formula, system, functional, remark, "change in the vacuum level from the unmodified surface, with potentials aligned deep in the slab [eV]"
a-HfO₂ (6.7 OH/nm²) with 0.8 HCl/nm² adsorbed, surface area of 1.20 nm² per cell, r2SCAN+rVV10, "a rebuilt layer, which a real surface needn't reach; one patch of a glass that a learned potential made", 0.31